Computed values

## AlTa2O6 (P21/c)
r2SCAN results
bulk modulus B: 242 GPa

## Tl₂HgSnSe₄ (I4̄2m, no. 121)
perturbation theory (r2SCAN) results
optical dielectric constant (AMSET input): 9.3

## Zn₂TeO₅ (C2/c, no. 15)
HSE06 results
theoretical Eg: 3.20 eV

## LiGaGe₂Te₆ (Cc, no. 9)
HSEsol results
ΔHf: -0.30 eV atom⁻¹

## DyMoO4Br (P-1), (01-1) surface
r2SCAN results
surface energy per unit area: 0.45 J m-2

## Gd₄Al₄O₁₁ (Pm, no. 6)
r2SCAN+rVV10, with PBEsol's ε∞ results
highest zone-centre vibrational frequency including the LO shift: 753 cm^-1

## Sb₄AsTe₇ (P3̄m1, no. 164)
r2SCAN, for the best-conducting or the mean polarisation results
remark: above a zero of ε1 at 0.23 eV that is too damped to count
energy ħω_pl of the lowest plasma resonance (highest-conductivity or mean polarisation): 16.68 eV

## Na₂AgSb (Cmcm, no. 63)
HSE06 results
theoretical minimum direct energy gap: 1.15 eV

## SrPt₃O₆ (Cmmm, no. 65)
r2SCAN+rVV10 results
atomic volume: 12.2 Å³/atom

## K₂Zn₃S₄ (P2/c, no. 13)
Meep, on r2SCAN with the gap of HSE06 results
extinction ratio of the wire-grid polariser at a wavelength of 248 nm: 8.3 dB
WGP transmission T (λ = 248 nm): 73 %

## ZnBeGe₂N₄ (I4̄, no. 82)
Boltzmann equation in r2SCAN results
relative coherence contribution to the lattice thermal conductivity at 300 K (BTE, r2SCAN): 0.20 %
anisotropy factor κ_lat(max)/κ_lat(min) at T = 300 K from the BTE with the r2SCAN meta-GGA: 1.22
300 K lattice thermal conductivity (LTC) in the lowest-κ direction from r2SCAN Boltzmann transport calculations: 47.41 W/m-K
⟨Γ/ω⟩ (phonon BTE, r2SCAN, 300 K): 0.34 %
κl,avg (300 K, phonon BTE, r2SCAN): 50.85 W/m-K

## Cu₂HgSnTe₃S (Cm, no. 8)
r2SCAN+rVV10 results
atomic volume: 27.4 Å³/atom